Simulation summary

PBE0-D3(BJ) gives the gas-phase reaction ZnCl(NMe2) → Zn(NMe2) + Cl a Zn-Cl bond length to the leaving ligand in the reactant of 2.073 Å, a total Wiberg-Mayer bond index to the leaving ligand of 0.49, a relaxed force constant of the dissociating bond of 261 N/m, a Bader charge of the leaving ligand in the reactant of -0.58 e and a non-ZPE-corrected dissociation energy to fragments in their unrelaxed geometries of 452 kJ mol⁻¹.
PBE0-D3(BJ) predicts that the gas-phase reaction ZnClBr → ZnBr + Cl has a Zn-Cl bond length to the leaving ligand in the reactant of 2.071 Å, a total Wiberg-Mayer bond index to the leaving ligand of 0.50, a relaxed force constant of the dissociating bond of 268 N/m, a Bader charge of the leaving ligand in the reactant of -0.56 e and a non-ZPE-corrected dissociation energy to fragments in their unrelaxed geometries of 428 kJ mol⁻¹.
PBE0-D3(BJ) gives the gas-phase reaction ZnFCl → ZnF + Cl a Zn-Cl bond length to the leaving ligand in the reactant of 2.055 Å, a total Wiberg-Mayer bond index to the leaving ligand of 0.56, a relaxed force constant of the dissociating bond of 282 N/m, a Bader charge of the leaving ligand in the reactant of -0.54 e and a non-ZPE-corrected dissociation energy to fragments in their unrelaxed geometries of 429 kJ mol⁻¹.
PBE0-D3(BJ) predicts that the gas-phase reaction ZnCl(Me-amd) → Zn(Me-amd) + Cl (Me-amd: N,N'-dimethylacetamidinato) has a Zn-Cl bond length to the leaving ligand in the reactant of 2.107 Å, a total Wiberg-Mayer bond index to the leaving ligand of 0.46, a relaxed force constant of the dissociating bond of 230 N/m, a Bader charge of the leaving ligand in the reactant of -0.62 e and a non-ZPE-corrected dissociation energy to fragments in their unrelaxed geometries of 459 kJ mol⁻¹.
PBE0-D3(BJ) predicts that the gas-phase reaction ZnCl(acac) → Zn(acac) + Cl (acac: acetylacetonato) has a Zn-Cl bond length to the leaving ligand in the reactant of 2.101 Å, a total Wiberg-Mayer bond index to the leaving ligand of 0.48, a relaxed force constant of the dissociating bond of 237 N/m, a Bader charge of the leaving ligand in the reactant of -0.61 e and a non-ZPE-corrected dissociation energy to fragments in their unrelaxed geometries of 452 kJ mol⁻¹.